Computed values

Q: What does HSE06 ΔSCF on r2SCAN+rVV10 geometries give for a surface Si atom (bonded to 3 Si, and to C of the adsorbate; 1.5 Å below the adsorbate-free surface's top heavy atom) beside reacted InMe3 (split into C2H6FIn (with F from the slab, with no bond to the surface) and CH3 (on Si)) on (2×1)-reconstructed Si(100) surface with each dimer atom capped by one F (adsorbate coverage of 0.85 per nm²) (remark: its lab check passed, but had no case like this; other products may be lower)?
A: The E$_B$(Si 2p3/2) (adsorbate-free surface E$_{vac}$ = 0, calibrated to one experimental line) is 105.88 eV and the E$_B$(Si 2p3/2) − E$_B$(substrate Si 2p3/2) is 0.16 eV.

Q: What does CCSD(T)//PBE0-D3(BJ) give for the gas-phase reaction SiH(NMe2)3 + H2O → SiH(NMe2)2(OH) + HNMe2 (remark: not checked against measurements; the barrier from the reactants' complex may be much higher)?
A: The Δ‡H (one step, 298 K, from separated reactants) is 69.8 kJ/mol.

Task: estimate the CCSD(T)//ωB97X-D3(BJ) result for the dissociative (e,2e) reaction of gas-phase RuFCl$_3$ leading to neutral RuFCl$_2$ and the Cl⁺ ion (remark: not checked against measurements; some of this molecule's thresholds have a large triples correction; a ground state's spin is unsure).
Answer: thermochemical threshold at 0 K 15.16 eV

Q: What does CCSD(T)//ωB97X-D3(BJ) give for the gas-phase dissociative ionization e⁻ + BH(OiPr) → B(OiPr)⁺ + H + 2 e⁻ (remark: not checked against measurements)?
A: The thermochemical threshold at 0 K is 10.93 eV.